Simulation summary

CaCoSi2O6 in C2/c, +1% uniaxial strain along [010] / PBEsol / longest Ca–neighbour distance in the first coordination sphere: 2.667 angstrom / mean strain normal to the load axis: -0.265 %
TlAlSb2 in P-4m2 / PBEsol / volume: 32.8 Å³ per atom
VW2NbS8 in P3m1, +2.25% biaxial strain in the (0001) plane, other dimensions held / PBE+D3(BJ) (remark: doubtful: the average over energy may be far from the value at the Fermi level itself, and can even change the other way) / density of electronic states g(E) within roughly 0.4 eV on either side of the Fermi level: 0.309 states/eV per atom / near-EF spin polarization: -16.49 %
MgAl2CGe in P3m1, -1.2% uniaxial strain along [0001] / WC / theoretical energy gap: 0.00 eV